With DFT (PBE), we obtain for the neutral Ti vacancy (8-fold site) in Ti5Ge3 [P63/mcm] (32-atom supercell) a mean radial displacement of the defect's first coordination shell (positive outward) of -0.065 Å and a maximum change in position of a host atom of 0.099 Å. Calculations on a neutral Ga vacancy (site 3 of 3) in InGa3P3As [P1] (32-atom cell) with r2SCAN meta-GGA yield a mean radial displacement of the defect's first coordination shell (positive outward) of -0.123 Å and a maximum change in position of a host atom of 0.176 Å. With DFT (PBE), we obtain for the neutral Sn vacancy in perovskite barium stannate (40-atom supercell) a mean radial displacement of the defect's first coordination shell (positive outward) of 0.112 Å and a maximum change in position of a host atom of 0.131 Å. Calculations on neutral antisite S on the Se sublattice in Cd4SSeTe2 [R3m] (32-atom supercell) with DFT (PBE) yield a mean radial displacement of the defect's first coordination shell (positive outward) of -0.080 Å and a maximum change in position of a host atom of 0.109 Å. With DFT (PBEsol), we obtain for neutral antisite Mg on the Zn sublattice (site 2 of 3) in MgHgZn3S5 [Cm] (30-atom supercell) a mean radial displacement of the defect's first coordination shell (positive outward) of 0.089 Å and a maximum change in position of a host atom of 0.096 Å. Calculations on neutral antisite Ru on the Zr sublattice in B2 ZrRu [Pm-3m] (32-atom supercell) with DFT (PBE) yield a mean radial displacement of the defect's first coordination shell (positive outward) of 0.034 Å and a maximum change in position of a host atom of 0.118 Å. Calculations on the neutral Se vacancy (site 2 of 2) in ordered SnS1.5Se0.5 [Cm] (24-atom supercell) with r2SCAN+D3(BJ) yield a mean radial displacement of the defect's first coordination shell (positive outward) of 0.008 Å and a maximum change in position of a host atom of 0.667 Å. Calculations on the neutral Si vacancy in B20 ruthenium monosilicide (32-atom supercell) with DFT (PBEsol) yield a mean radial displacement of the defect's first coordination shell (positive outward) of -0.041 Å and a maximum change in position of a host atom of 0.101 Å. Calculations on the neutral O vacancy (site 2 of 4) in ordered Zr0.25Ti0.75O2 [P2/m] (48-atom supercell) with r2SCAN meta-GGA yield a mean radial displacement of the defect's first coordination shell (positive outward) of 0.290 Å and a maximum change in position of a host atom of 0.303 Å. With r2SCAN meta-GGA, we obtain for a neutral Ge vacancy in Hf3Ge2 [P4/mbm] (30-atom cell) a mean radial displacement of the defect's first coordination shell (positive outward) of -0.018 Å and a maximum change in position of a host atom of 0.070 Å. Calculations on neutral antisite Nb on the Ta sublattice in TaNbO5 [C2/m] (28-atom supercell) with DFT (PBE) yield a mean radial displacement of the defect's first coordination shell (positive outward) of 0.001 Å and a maximum change in position of a host atom of 0.035 Å. With rev-vdW-DF2, we obtain for a neutral Se vacancy (site 5 of 5) in Nb2W2Se5Te3 [P3m1] (36-atom cell) a mean radial displacement of the defect's first coordination shell (positive outward) of 0.136 Å and a maximum change in position of a host atom of 0.141 Å. Calculations on neutral antisite Mn on the Si sublattice in Mn2FeSi [Fm-3m] (32-atom supercell) with DFT (PBEsol) (remark: not the ground state; doubtful) yield a mean radial displacement of the defect's first coordination shell (positive outward) of 0.003 Å and a maximum change in position of a host atom of 0.036 Å. Calculations on the neutral O vacancy (next to 1 Sc, 1 Ta and 1 Y) in YScTa2O8 [P2] (24-atom supercell) with r2SCAN meta-GGA yield a mean radial displacement of the defect's first coordination shell (positive outward) of -0.030 Å and a maximum change in position of a host atom of 0.139 Å. Calculations on the neutral Al vacancy in ordered Ga0.75Al0.25As [I-42m] (40-atom supercell) with DFT (PBEsol) yield a mean radial displacement of the defect's first coordination shell (positive outward) of -0.311 Å and a maximum change in position of a host atom of 0.311 Å. Calculations on a neutral Ag-on-In antisite in Ag3In [Cmmm] (under +0.5% of biaxial strain in the (110) plane, 32-atom cell) with DFT (PBEsol) yield a mean radial displacement of the defect's first coordination shell (positive outward) of -0.021 Å and a maximum change in position of a host atom of 0.034 Å. Calculations on neutral antisite Al on the Ir sublattice in B2 IrAl (32-atom supercell) with DFT (PBEsol) yield a mean radial displacement of the defect's first coordination shell (positive outward) of 0.043 Å and a maximum change in position of a host atom of 0.048 Å. With r2SCAN meta-GGA, we obtain for the neutral Y vacancy in YTh3 [Pm-3m] (32-atom supercell) a mean radial displacement of the defect's first coordination shell (positive outward) of -0.075 Å and a maximum change in position of a host atom of 0.075 Å. Calculations on the neutral W vacancy in TaNbWP3 [P3m1] (24-atom supercell) with DFT (PBE) yield a mean radial displacement of the defect's first coordination shell (positive outward) of -0.059 Å and a maximum change in position of a host atom of 0.061 Å. With DFT (PBE), we obtain for the neutral O vacancy (next to 1 Cd, 1 Ga and 2 In) in CdInGaO4 [Imma] (28-atom supercell) a mean radial displacement of the defect's first coordination shell (positive outward) of -0.100 Å and a maximum change in position of a host atom of 0.465 Å. With DFT (PBEsol), we obtain for the neutral Ca vacancy in CaCu5 [P6/mmm] (36-atom supercell) a mean radial displacement of the defect's first coordination shell (positive outward) of -0.054 Å and a maximum change in position of a host atom of 0.239 Å. With DFT (PBEsol), we obtain for the neutral Cu vacancy in RuCuAl [Fmmm] (24-atom supercell) a mean radial displacement of the defect's first coordination shell (positive outward) of -0.077 Å and a maximum change in position of a host atom of 0.142 Å. With r2SCAN meta-GGA, we obtain for neutral antisite Zr on the Hf sublattice (8-fold site) in ordered Hf0.75Zr0.25O2 [I-42m] (24-atom supercell) a mean radial displacement of the defect's first coordination shell (positive outward) of 0.012 Å and a maximum change in position of a host atom of 0.022 Å. Calculations on a neutral Zr vacancy (site 4 of 4) in HfZr7N8 [C2/m] (32-atom cell) with r2SCAN meta-GGA yield a mean radial displacement of the defect's first coordination shell (positive outward) of 0.098 Å and a maximum change in position of a host atom of 0.126 Å. With DFT (PBE), we obtain for a neutral Al vacancy in GaAlAsSb [Pmm2] (32-atom cell) a mean radial displacement of the defect's first coordination shell (positive outward) of -0.291 Å and a maximum change in position of a host atom of 0.482 Å. With DFT (PBE), we obtain for neutral antisite Re on the Si sublattice (6-fold site) in NbReSi [P31m] (27-atom supercell) a mean radial displacement of the defect's first coordination shell (positive outward) of 0.131 Å and a maximum change in position of a host atom of 0.216 Å. With DFT (PBEsol), we obtain for neutral antisite Ni on the Si sublattice in epsilon-FeSi-type nickel monosilicide (32-atom supercell) a mean radial displacement of the defect's first coordination shell (positive outward) of 0.141 Å and a maximum change in position of a host atom of 0.173 Å. With r2SCAN meta-GGA, we obtain for neutral antisite Ge on the Si sublattice (next to 3 Si and 1 Sn) in Si3GeSn2 [P3m1] (24-atom supercell) a mean radial displacement of the defect's first coordination shell (positive outward) of 0.042 Å and a maximum change in position of a host atom of 0.043 Å. Calculations on the neutral I vacancy (next to 1 Hf) in Cs4HfZrI12 [R-3m] (36-atom supercell) with DFT (PBEsol) yield a mean radial displacement of the defect's first coordination shell (positive outward) of 0.363 Å and a maximum change in position of a host atom of 0.440 Å. Calculations on a neutral In-on-Ga antisite in InGaAs2 [P3m1] (36-atom cell) with DFT (PBEsol) yield a mean radial displacement of the defect's first coordination shell (positive outward) of 0.133 Å and a maximum change in position of a host atom of 0.133 Å. With r2SCAN meta-GGA, we obtain for a neutral Si vacancy (next to 3 C) in CSi3 [P3m1] (36-atom cell) a mean radial displacement of the defect's first coordination shell (positive outward) of 0.018 Å and a maximum change in position of a host atom of 2.089 Å. With DFT (PBE), we obtain for neutral antisite Ir on the Cu sublattice in IrCuAl4 [I422] (24-atom supercell) a mean radial displacement of the defect's first coordination shell (positive outward) of 0.000 Å and a maximum change in position of a host atom of 0.102 Å.